Computed values

Rb2PbI4 [C2/m]; M05-2X; theoretical direct gap Eg,dir: 5.892 eV